Simulation summary

crystal; symmetry; case; functional; substitution energy [eV]
tetragonal Cu4SrAs2; P4_2/mnm, #136; Zn on the Cu site, site fraction 1/16; PBEsol; 0.0